r²SCAN gives AgCuO₄Y₂ in P6̄m2 a net magnetic moment μ of 0.0 Bohr magnetons per atom.
r²SCAN predicts that BaCrMoTe₄ in P1 has an enthalpy of formation of -0.8 eV atom⁻¹.
r²SCAN predicts that Ge₅InN₇ in F4̄3m has a shear modulus of 103 GPa and a Young's modulus of elasticity of 259 GPa.
r2SCAN+rVV10 predicts that TaTe₅Y₂ in P1̄ has a crystal density of 6.43 g/cm³, an energy above the convex hull of competing phases of 49 meV/atom, an E_coh of 4.86 eV atom⁻¹ and a DOS at E_F of 0.15 per eV per atom.
r2SCAN+rVV10 gives Rh₄Se₇Si in R3 (NM calculation) a crystal density of 7.71 g/cm³, an E_coh of 4.46 eV atom⁻¹ and a DOS at E_F of 0.51 per eV per atom.
When SmMo2Fe10 (ThMn12 type, I4/mmm) is measured, the density is 8.4387 g/cm³ (theoretical density from lattice constants). r²SCAN predicts that SmMo2Fe10 in Immm has a crystal density of 8.34 g/cm³, an energy above the convex hull of competing phases of 78 meV/atom and a DOS at E_F of 0.64 per eV per atom.
r2SCAN+U predicts that Fe₂Li₂NiO₅ in P1̄ has a shear modulus of 89 GPa and a Young's modulus of elasticity of 223 GPa.
r²SCAN predicts that Li₂O₆RuV in Pc (bands: r2scan) has a frontier d-band width W of 2.27 eV, a maximum hopping amplitude t_max of the frontier d bands of 0.344 eV, a dimensionality of the strong-hopping network of 2 and a spread of the on-site energies of the frontier d orbitals of 0.22 eV.